Computed values

compound	space group	system	method	result
CuIn₂Pd₅	Pbam	Ag dopant on a Cu site (AgCu), 1 of 4 replaced	SG4	electronic density of states near the Fermi level (within about 0.4 eV) 0.451 states/eV per atom
orthorhombic Bi₂O₅Si	Cmc2₁	Se dopant on an O site (SeO) (1-fold site), 1 of 20 replaced	rMS-RPBEl	computed largest E_g near the Fermi energy 2.557 eV; computed electronic gap between occupied and empty levels 2.557 eV
CoV₈	I4/mmm	-	LDA	computed E_gap 0.00 eV
Hf4TiC5	I4/m	(100) surface, 3.6 Å film	SG4	E_vac − E_F 3.50 eV